When CoCuInSb (#10) is calculated with SevenNet-0 (machine-learned potential), the bulk modulus is 93 GPa.
When Ba2PtCuAl4 (#38) is calculated with GGA-PBEsol, the bulk modulus is 54 GPa.